When Cs3RbAu4 (Pm-3m) is calculated with HSE06, the cell parameter a is 7.394 Å, the theoretical density is 5.225 g/cc and the mean NN distance is 3.697 Å.

We ran r²SCAN on HfTi2Os3Al6 (No. 44) and found that its cell parameter a is 4.360 Å, its cell length b is 13.08 Å, its lattice parameter c is 6.239 Å, its theoretical density is 9.401 g/cc, its mean NN distance is 2.639 Å and its avg. distance from Os to its 14 NNs is 2.859 Å.

We ran r²SCAN on KBrCl2 (No. 166) and found that its cell parameter a is 5.018 Å, its lattice parameter c is 22.13 Å, its theoretical density is 1.960 g/cc, its mean NN distance is 2.600 Å, its distance from chlorine to the closest atom in its first coordination shell is 2.411 Å and its distance from Cl to its farthest first-shell neighbor is 2.411 Å.

We ran r²SCAN on RbNbSe3 (No. 36) (+2% biaxial strain in the (001) plane) and found that its cell parameter a is 7.629 Å, its cell length b is 13.07 Å, its lattice parameter c is 6.172 Å, its theoretical density is 4.481 g/cc, its mean NN distance is 2.697 Å and its distance from selenium to the closest atom in its first coordination shell is 2.413 Å.

We ran r2SCAN+D3(BJ) on Pt5Se6Te4 (No. 156) (+0.75% uniaxial strain along [11-20]) and found that its cell parameter a is 3.877 Å, its lattice parameter c is 25.33 Å, its theoretical density is 9.823 g/cc, its mean NN distance is 2.584 Å, its distance from platinum to the closest atom in its first coordination shell is 2.548 Å and its distance from Pt to its farthest first-shell neighbor is 2.647 Å.

When LaSc2Al3 (No. 123) is calculated with r²SCAN, the cell parameter a is 3.502 Å, the lattice parameter c is 10.69 Å, the theoretical density is 3.923 g/cc and the mean NN distance is 2.991 Å.

When LuSc2S4 (No. 12) is calculated with r²SCAN, the cell parameter a is 12.50 Å, the cell length b is 3.724 Å, the lattice parameter c is 6.417 Å, the theoretical density is 4.448 g/cc, the mean NN distance is 2.577 Å and the conventional unit-cell parameter β is 100.7 degrees.

When InBPSb (R3m) (-1.5% uniaxial strain along [0001]) is calculated with r²SCAN, the cell parameter a is 3.941 Å, the lattice parameter c is 19.38 Å, the theoretical density is 5.320 g/cc, the mean NN distance is 2.191 Å, the distance from antimony to the closest atom in its first coordination shell is 2.389 Å and the distance from Sb to its farthest first-shell neighbor is 2.389 Å.